Simulation summary

1. cesium lead bromide (CsPbBr3) [R-3c], Bi on the Pb site, 1 in 6: DFT-PBEsol energy of substitution 1.69 eV
2. rutile germania, Pd on the Ge site, 1 in 16: DFT-r2SCAN energy of substitution 4.26 eV
3. In6PAs2Sb3 [P3m1], Te substituting for As (site 2 of 2), 1 in 6: optB88-vdW (remark: doubtful) energy of substitution -0.07 eV
4. Zr6CuGa2 [P31m], Sn substituting for Ga, 1 in 12: DFT-r2SCAN energy of substitution -0.17 eV
5. Ga3ZnAu4Ba2 [C222], Al on the Ga site (4-fold site), 1 in 9: vdW-DF-cx (remark: doubtful: it includes the strain energy of another functional's geometry) energy of substitution -0.06 eV
6. CuHf5Sb3 [P63/mcm], Si on the Sb site, 1 in 12: BEEF-vdW (remark: doubtful: it includes the strain energy of another functional's geometry) energy of substitution -0.40 eV
7. HfSe [I41md], Ti on the Hf site, 1 in 18: r2SCAN+rVV10 (remark: doubtful: it includes the strain energy of another functional's geometry) energy of substitution 0.10 eV
8. InCd2LiTe4 [I-42m], Sn on the In site, 1 in 4: PET-OMat-S (machine-learned potential) energy of substitution 0.80 eV
9. MoTa4Se10 [Cm], Sb on the Ta site (site 3 of 4), 1 in 12: HSE06+D3(BJ) (remark: doubtful: the cell isn't fully relaxed) energy of substitution 4.10 eV
10. hP12-WB2 [P63/mmc], Ta substituting for W, 1 in 16: vdW-DF-cx (remark: doubtful: it includes the strain energy of another functional's geometry) energy of substitution -1.16 eV
11. BaSrTiSe4 [P21/m], Zr substituting for Ti, 1 in 4: r2SCAN+D3(BJ) energy of substitution -0.20 eV
12. Cu2Ir7Y2La [C2/m], Sc on the Y site, 1 in 6: PET-OMAD-S (machine-learned potential) energy of substitution 0.22 eV